First-principles data

Task: estimate the r2SCAN result for Hf3CoN in Cmcm.
Answer: mean Bader effective charge Q_B of Hf 1.36 e, mean Bader effective charge Q_B of Co -2.11 e and mean Bader effective charge Q_B of N -1.97 e

Q: What does r2SCAN give for IrAgSr2O6 in P-1, no. 2?
A: The elastic constant C24 is 10.8 GPa, the elastic constant C25 is 0.1 GPa, the elastic constant C26 is -31.8 GPa, the elastic constant C34 is 17.4 GPa, the elastic constant C35 is 18.0 GPa and the elastic constant C36 is -5.1 GPa.